First-principles data

Q: What does SOGGA11-X give for PdS2Cl6 (space group P-1)?
A: The calculated smallest direct gap is 4.978 eV.